## MgNa2Te2 (P-3m1)
r²SCAN+rVV10 results
magnetization M: 0.00 Bohr magnetons per atom

## Cl9Cu2NaW2 (P-6)
DFT (r2SCAN) results
magnetization M: 0.00 Bohr magnetons per atom